DFT results

* cubic CoSi<sub>2</sub> [Fm-3m], W solute, rich limits from the elemental reference phases or the onset of spontaneous vacancy formation, neglecting secondary compound phases: DFT (r2SCAN) (remark: this method missed its lab check; this route is in doubt) Co-rich equilibrium activation enthalpy of diffusion via V_Co, with its most stable site as the zero of energy 6.50 eV, Q (V_Co mechanism, equilibrium, Si-rich, from the most stable site) 3.58 eV